DFT results

r2SCAN predicts that the H interstitial in Zr₂Pt₂GaSb (P4̄m2) has a binding energy E_b of one inserted H atom of -1.18 eV, a relaxation volume Ω_rel of an interstitial hydrogen atom of 3.3 Å³ and a M_tot(host cell + one H atom) − M_tot(host cell) of 0.00 Bohr magnetons.

HSE06 gives NaSi₂H (P3m1) a calculated VBM–CBM gap of 2.04 eV.

PBEsol predicts that Ca₂Zr₃S₈ (R3̄m) has a crystal density of 3.31 g/cm^3.

r2SCAN+rVV10 predicts that Ca2O(OH)2 (R-3m) has a V/N of 11.3 Å3/atom.

r2SCAN+rVV10 predicts that brucite-type Zn(OH)₂ has a formation energy of -1.29 eV per atom. Experimentally, Zn(OH)2 (β) has a formation enthalpy of -641.9 kJ/mol (298 K).

r2SCAN+rVV10 gives Li2PbF6 (P-31m) a conduction-band effective mass of 0.92 m0.

r2SCAN predicts that a (210)-oriented surface of Ra₂PdAu (Fm3̄m) has a surface energy per unit area of 0.46 J m⁻².

Our DFT code (PBEsol) gives Si(001) + 1 C + 1 O + 2 H (structure 456922) an E − E_initial of 0.14 eV.

r2SCAN+rVV10 predicts that CsSn₂BrCl₄ (I4/mcm) has a calculated VBM–CBM gap of 2.89 eV.

r2SCAN+rVV10 gives a (101̄1)-oriented surface of SrBi₂O₆ (P3̄1m) an ionization potential (semilocal DFT) of 7.64 eV and a semilocal EA of 5.87 eV.

the study of a defect (r2SCAN, against HSE06's band edges) predicts that the H interstitial in MgSb₂As₂ (P4₁2₁2) has an E_form (mid-gap Fermi level, growth conditions favoring the defect) of 0.99 eV.

PBEsol gives Ag₂SeO₄ (Fd3̄m) a calculated minimum direct energy gap of 0.07 eV.

vdW-DF-cx predicts that ZrSe₃ (P2₁/m) has a crystal density of 5.85 g/cm^3, a signed distance to the hull of all other phases (positive above) of -60 meV atom⁻¹ and a D(E_F) of 0.09 per eV per atom.

r2SCAN+rVV10 predicts that Mn2OF2 (P-3m1) has a magnetization M of 0.00 μB per atom.

PBE predicts that AgMg (B₂) for Mg richness = 0.27 has a mean surface energy of 0.851 J m⁻².

Our DFT code (r2SCAN) gives gallium-doped silicon with a dopant concentration of 10^19.9 cm⁻³, grown at 960 °C under a hydrogen partial pressure of 10^−3.5 bar and subsequently annealed at 400 °C a log₁₀ of the hole density in cm⁻³ of 19.90, a log10 of the solubility limit in cm⁻³ of 20.19 and a chemical-potential supersaturation of -0.139 eV.

VASP (PBEsol with hybrid band edges) gives CdTe, doped with 10^18.35 cm⁻³ As, grown at 950 °C with anion share 0.3 a log₁₀ of the hole density in cm⁻³ of 17.71, an acceptor level measured from the valence-band edge of 0.0729 eV, a log10(compensating charge concentration [cm^-3]) of 17.98 and a chemical-potential supersaturation of -0.259 eV.

PBEsol gives Ca₂(PF₆)₂ClF (P1̄) a position of the Ce³⁺ 5d level after relaxation of 4.29 eV.

r2SCAN+rVV10 gives a (113)-oriented surface of RbTlF₂ (P4/nmm) (remark: perhaps lowered by a distortion) a surface energy per unit area of 0.29 J m⁻².

r2SCAN+rVV10 gives a (101̄0)-oriented surface of Ba₃ScTe₅ (P6₃/mcm) a surface energy per unit area of 0.50 J m⁻².

r2SCAN predicts that Fe₂Co₃Al₅ (R3̄m) has a V/N of 11.4 Å3/atom.

r2SCAN gives the H interstitial in LuIr₄B₄ (P4₂/n) a binding energy E_b of one inserted H atom of -0.85 eV, a relaxation volume Ω_rel of an interstitial hydrogen atom of 3.2 Å³ and a M_tot(host cell + one H atom) − M_tot(host cell) of 0.00 Bohr magnetons.

r2SCAN predicts that Na3YH2O2 (R-3m) has a calculated VBM–CBM gap of 4.20 eV.

r2SCAN predicts that Na₄CO₄ (P1̄) has a magnetization M of 0.00 μB per atom.